Calculated properties

We ran PBEsol on Pt<sub>5</sub>NiAg<sub>4</sub> intermetallic (P4/mmm, #123) and found that its formation energy is 0.0 eV/atom.
We ran PET-OMat-S (machine-learned potential) on Hf<sub>3</sub>Pd intermetallic (Pm-3n, #223) and found that its polycrystalline longitudinal elastic wave velocity v<sub>l</sub> is 3.445 km s⁻¹, its polycrystalline transverse sound velocity is 1.480 km s⁻¹ and its Debye temperature Θ<sub>D</sub> from the average sound velocity is 183.2 K.
We ran optPBE-vdW on SnZn<sub>4</sub>SiO<sub>8</sub> (P3m1, #156) and found that its hole effective mass m<sub>h</sub>* harmonically averaged over directions is 1.564 m_e.
We ran HSE06@PBE on lanthanum aluminum lutetium oxide (La<sub>2</sub>AlLuO<sub>6</sub>) (Pm, #6) (-1% uniaxial strain along [001]) and found that its calculated E<sub>gap</sub> is 5.0 eV.
We ran MACE-MPA-0 (machine-learned potential) on Pd<sub>2</sub>AgSn intermetallic (P4/mmm, #123) and found that its average volume per atom is 18 Å³/atom.
We ran r²SCAN on Fe4Co2PtNi3 (Amm2) (at 12 GPa) and found that its average volume per atom is 11 Å³/atom.
We ran WC on samarium tin oxide (SmSnO) (P4/nmm, #129) and found that its density of states within about 0.2 eV of the Fermi energy is 2.696 states/eV per atom, its spin polarization ratio near the Fermi energy is 85.76 % and its highest spin moment of any atom is 5.232 μB.
When Cr<sub>3</sub>Al<sub>4</sub>Ga<sub>4</sub> intermetallic (Cm, #8) is calculated with r²SCAN, the theoretical density is 5.961 g cm⁻³, the mean nearest-neighbour (NN) spacing is 2.536 Å, the a is 8.947 Å, the cell length b is 3.518 Å, the cell length c is 9.781 Å and the conventional unit cell angle β is 100.8 deg.